First-principles data

ILi2O6Y in R-3, (11-20)-oriented surface, film thickness 7.7 Å | DFT-PBEsol | E_vac − E_VBM 6.35 eV
PdZrSb2 (palladium zirconium antimonide) in P4/nmm, (100)-oriented surface, film thickness 8.5 Å | DFT-PBEsol | work function φ 4.38 eV
NbRu3Ge2 (niobium ruthenium germanide) in P4/mmm, (110)-oriented surface, film thickness 10.6 Å | r2SCAN+D3(BJ)+SOC | surface energy 2.04 J/m^2
CuP4 (copper phosphide) in P21/c, (010)-oriented surface, film thickness 4.8 Å | HISS (remark: doubtful: it includes the strain energy of another functional's geometry) | surface energy 0.86 J/m^2
lithium niobate-type magnesium titanate, Na(Mg) defect, 1 in every 8 substituted | B1WC | computed widest band gap in the vicinity of the Fermi level 4.311 eV | computed energy gap between occupied and unoccupied states 0.000 eV | total spin moment m_s of the cell 1 μ_B | maximum site-projected spin moment 0.136 μ_B; vs experiment: undoped MgTiO3 (R-3): band gap = 3.7 eV (298 K)
Hf5N4 (hafnium nitride) in I4/m, (100)-oriented surface, film thickness 10.6 Å | DFT-r2SCAN | work function φ 2.79 eV
Y2ZnMnO6 (yttrium zinc manganese oxide) in C2/m, Sb(Mn) defect, 1 in every 4 substituted | DFT-r2SCAN (remark: doubtful: two programs disagree under PBEsol) | energy of substitution 2.66 eV
chromium aluminum carbide in R3m, Ti(Cr) defect (site 2 of 2), 1 in every 14 substituted | MACE-MPA-0 (machine-learned potential) | energy of substitution -1.39 eV